Calculated properties

the transition state of the gas-phase protolysis Ni(CH2CHCH2)Cp + HN(CH3)2 → Ni(N(CH3)2)Cp + CH3CHCH2, triplet path
functional: ωB97X-D3(BJ)
H-C distance (forming bond): 1.32 Å
Mayer bond order of the incipient H···C bond: 0.67

pristine (0001) facet of Co, ordered monolayer of the carboxylic acid C19H38O2 (R-COOH → RCOO* + ½ H2, R = octadecyl), 4.76 molecules/nm², 1 per cell
functional: BEEF-vdW on rev-vdW-DF2 geometries
remark: not checked against measurements; uncertain by about 0.2 μB
spin moment of the ferromagnetic slab after coating minus that before: 0.0 μB per molecule

wet-etch reaction in which aqueous F⁻ breaks the Si-Si bond of silicon modeled as a SiH2(SiH3)-SiH3 cluster, with 4 extra explicit water molecules and 1 M etchant, via an associative route
functional: r2SCAN-D4/SMD//B3LYP-D4
remark: this method missed its lab check
overall free-energy barrier ΔG‡ (25 °C, largest climb from the reactants or any earlier minimum): 112.4 kJ/mol
log10 k (Eyring, per bond, k in s⁻¹, 25 °C, 1 M etchant): -6.9

stibnite antimony(III) sulfide, antimony-site niobium (Nb_{Sb}), Wyckoff position 4c, coordinated by 5 S at an average distance of 2.70 Å
functional: r2SCAN+rVV10 with HSE06 band edges
remark: less sure for a partly filled d or f shell; a charge may not be stable; the carriers may be the host's own
E(2−/4−) - E_VBM: 1.57 eV
E_CBM - E(2−/4−): 0.26 eV

α-Al2O3 (R-3c), C on Al's site next to La on Al's site, charge -1, C1 symmetry, local vibrational mode: the 2nd highest of 2, an asymmetric O-C-O stretch
functional: DFT-r2SCAN
remark: its lab check passed, but had no case like this
harmonic frequency ω: 1035 1/cm
harmonic wavenumber ν̃ with the defect's carbon-12 atom replaced by carbon-13: 1014 1/cm

hydroxylated anatase TiO2(001) surface (4.7 terminal OH/nm²), surface O atom (bonded to H and 2 Ti; 1.1 Å below the adsorbate-free surface's top heavy atom) beside the adsorbed product of the step O-TiCl3* + H2O → O-TiCl2(OH)* + HCl (earlier: TiCl4 binds at O-H and loses Cl as HCl), θ = 0.78 nm⁻²
functional: HSE06 ΔSCF on r2SCAN+rVV10 geometries
remark: its lab check passed, but had no case like this; the real surface's full reconstruction is left out; the product may have lower forms
O 1s core ionization energy (relative to the vacuum level of the surface with no adsorbate, calibrated using one experimental peak): 537.27 eV
EB(O 1s) − EB(substrate O 1s): 1.52 eV

monoclinic HfO2 (P21/c), Sc on Hf's site, charge +1, spin 1, about C1 symmetry, nucleus: Hf with 7 O at 2.04 to 2.24 Å, 2.16 Å from the atom with the most spin
functional: r2SCAN on HSE06 geometries
remark: a lower, rearranged state exists
net unpaired spin inside the atomic Voronoi polyhedron: -0.013 electrons

Mo substituting for Al at the Σ3 (112)[1-10] symmetric tilt grain boundary in IrAl with the CsCl structure, A = 0.88 nm² per solute
functional: DFT-r2SCAN
remark: not checked against measurements
E_seg,min (from a substitutional site in bulk IrAl, negative if bound): -0.88 eV

monoclinic zirconium oxide, oxygen-site sulfur (S_{O}), charge +3, spin 1/2, on the O site with 3 Zr at a mean 2.09 Å, about C1 symmetry, nucleus: O with 1 S at 1.64 Å and 3 Zr at 2.25 to 2.38 Å, 1.64 Å from the atom with the most spin
functional: r2SCAN on HSE06 geometries
remark: this charge is never the stable one
oxygen-17 quadrupole coupling constant (QCC): -8.01 MHz
net unpaired spin inside the atomic Voronoi polyhedron: 0.105 electrons

post-reactive complex for GeCl3CH3 + Al(CH3)3 → GeCl2(CH3)2 + Al(CH3)2Cl (ligand exchange, gas phase), calculated as a singlet
functional: ωB97X-D3(BJ)
distance between the Ge and Cl atoms whose bond is broken in the reaction: 3.53 Å
MBO(Ge–Cl) for the bond broken during the reaction: 0.06
distance between the Al and C atoms whose bond is broken in the reaction: 3.95 Å
MBO(Al–C) for the bond broken during the reaction: 0.00
Ge-C bond distance (bond that forms during the reaction): 1.92 Å
Mayer bond order of the new Ge–C bond made by the reaction: 1.11

a-In–Ga–Zn–O with cation ratio In:Ga:Zn = 5:1:6, O atom (bonded to 2 In and 1 Ga; to 3 In and 1 Ga without the defect; 2.69 Å from the defect) at an O vacancy (charge 0; the missing O was bonded to 2 In and 1 Ga; nearest metals In at 1.6 Å, Ga at 1.7 Å, In at 2.4 Å, Zn at 3.3 Å and In at 3.6 Å)
functional: DFT-r2SCAN
remark: not checked against measurements; a learned potential made the glass; it may ionize in a larger cell; with the core hole its sign may differ
O 1s BE shift (initial state only) vs. mean O BE of the defect-free film: -0.54 eV
initial-state contribution to the O 1s binding energy shift, referenced to the same atom with no defect present: -0.23 eV

Ta5N6 (P6_3/mcm, hexagonal), fluorine trapped by the nitrogen vacancy, F coordinated by 4 Ta and 4 N
functional: DFT-r2SCAN
remark: the real crystal is probably full of vacancies, unlike this ideal one; rough, from a coarse k-mesh
defect relaxation volume: 1.2 Å^3

Hf (hafnium) (P6_3/mmc, hexagonal), silver interstitial defect (Ag_{i})
functional: RPBE on r2SCAN geometries
remark: not checked against measurements
Ag defect formation energy (reference: elemental bulk Ag): 3.57 eV

a-HfOF2, reaction Hf* + 4 F* + NH3(g) → Hf vacancy + HfF4(NH3)(g) at a top Hf atom (originally bonded to 6 F), simulation cell with a 1.39 nm² cross-section parallel to the surface
functional: r2SCAN+rVV10
remark: not checked against measurements; one site of one small amorphous model
overall energy of reaction per atom etched: 1.83 eV

amorphous In-Zn oxide (In:Zn = 5:1), Zn atom (bonded to 4 O; 2.70 Å from the defect) at interstitial H (charge +1; as a hydroxyl; nearest metals In at 2.7 Å, Zn at 2.7 Å, In at 2.8 Å, In at 2.9 Å and In at 3.2 Å)
functional: DFT-r2SCAN
remark: not checked against measurements; a learned potential made the glass; includes a lasting rearrangement of the glass; without the cell's charged background, about 0.2 eV higher per unit of positive charge; with the core hole its sign may differ
Zn 1s BE shift (initial state only) vs. mean Zn BE of the defect-free film: 0.30 eV
initial-state contribution to the Zn 1s binding energy shift, referenced to the same atom with no defect present: 0.25 eV

the gas-phase dissociation Ni(OH)(hfac) → Ni(OH) + hfac, hfac: hexafluoroacetylacetonato
functional: PBE0-D3(BJ)//ωB97X-D3(BJ)
remark: not checked against measurements
bond dissociation energy (BDE) at 0 K: 4.40 eV

argutite (germanium oxide), germanium-site mercury (Hg_{Ge}), charge +1, spin 1/2, about D2h symmetry, nucleus: Ge with 6 O at 1.84 to 1.92 Å, 2.96 Å from the atom with the most spin, mean of 2 alike
functional: r2SCAN on HSE06 geometries
⁷³Ge quadrupolar coupling constant: -19.9 MHz
net unpaired spin inside the atomic Voronoi polyhedron: 0.000 electrons

hydroxylated hexagonal La2O3(0001), with 10.0 OH per nm², surface O atom (bonded to 3 La, and to Al of the adsorbate; 0.4 Å below the adsorbate-free surface's top heavy atom) beside the adsorbed product of the step O-H* + O-AlMe2* → (O)2AlMe* + CH4 (earlier: AlMe3 monomer binds at O-H and loses Me as CH4), coverage 0.83 per nm²
functional: PBEsol ΔSCF on r2SCAN+rVV10 geometries
remark: its lab check passed, but had no case like this; one of several forms of this termination; the surface is metastable, as it has a lower form; the substrate's O line converged slowly; the product may have lower forms; a little less sure, as it converged slowly
EB(O 1s) − EB(substrate O 1s): 0.49 eV

the reaction Si3H8* + F* → SiH3SiH2SiH2* + HF* on Si-terminated HfSi(210) (axes b < c < a)
functional: r2SCAN+rVV10//rev-vdW-DF2
remark: not checked against measurements; an adsorbate has partly split
reaction energy at infinite separation of the adsorbed species: 1.08 eV

In–O bond cleavage in In(OH)F(H2O)-OIn(OH)2(H2O) (a cluster model of In2O3) by HF together with H3O⁺ in aqueous solution, explicit solvation by 3 extra waters, 1 molar etchant in preassociated form, bond from metal to entering group formed first
functional: ωB97M-V/SMD//B3LYP-D4
remark: this method missed its lab check; a structure keeps a stray imaginary mode; the metal has fewer neighbors than in many solids, so may react far more easily than its film; the metal may hold too few waters; ωB97M-V's barriers on metals are below measured ones; forms with a further bridge, which can be much lower, were left out
gas-phase electronic energy component of the Gibbs free energy of activation at 25 °C: 46.4 kJ/mol
implicit solvation term in ΔG‡ (25 °C): 14.7 kJ/mol
ΔZPE term of the free-energy barrier ΔG‡ at 25 °C: -7.8 kJ/mol
thermal enthalpy component of the free energy barrier at 25 °C: 2.1 kJ/mol
−TΔS‡ at 25 °C: -4.8 kJ/mol

short-circuited Pt(111)/wurtzite Al0.67Sc0.33N(0001)/Pt(111) capacitor, 8 cation planes thick, ordered alloy with zigzag chains of the rarer cation, fcc Pt strained to fit the film, abrupt single-domain model, with Hf in place of all the outermost cations at its top interface, polarized away from the top interface, planes counted from the interface that the polarization points away from
functional: r2SCAN+rVV10
remark: not checked against measurements
out-of-plane polar off-centering of cations relative to anions in cation plane 7: 0.48 Å
out-of-plane polar off-centering of cations relative to anions in cation plane 8: 0.53 Å

one carbon atom introduced into the amorphous Ti47N33O20 structure, in one cell, at the highest saddle of the easiest endless path, with nearby atoms N 1.38, Ti 1.97, Ti 1.98, Ti 2.02 Å away
functional: DFT-r2SCAN
remark: a learned potential made the glass; no mode is imaginary here, as the unstable one also moves the host
ω_min of the three C vibrational modes in the frozen-host approximation: 186 1/cm
C vibrational frequency (host atoms fixed, middle of three modes): 760 1/cm
highest of the three local vibrational mode (LVM) frequencies of C in the frozen host: 956 1/cm

bare Ir(111), ordered monolayer of the alcohol C4H10O (R-OH → RO* + ½ H2, R = butyl), 3.93 molecules per nm², 1 per cell
functional: rev-vdW-DF2
remark: this kind of calculation missed its lab check; such tilts were far too large
chain tilt with respect to the substrate normal: 60 deg

a-In–Ga–Zn–O with cation ratio In:Ga:Zn = 1:3:6, O atom (bonded to 1 Ga and 2 Zn; 2.85 Å from the defect) (the lower in shift of 2 such) at interstitial H (charge -1; as H on metal; nearest metals Zn at 1.6 Å, Zn at 1.9 Å, Zn at 2.7 Å, Ga at 2.9 Å and Zn at 3.3 Å)
functional: DFT-r2SCAN
remark: not checked against measurements; a learned potential made the glass; usually not the lowest form at this charge; includes a lasting rearrangement of the glass; without the cell's charged background, about 0.2 eV higher per unit of positive charge; with the core hole its sign may differ
O 1s BE shift (initial state only) vs. mean O BE of the defect-free film: -0.35 eV
initial-state contribution to the O 1s binding energy shift, referenced to the same atom with no defect present: -0.02 eV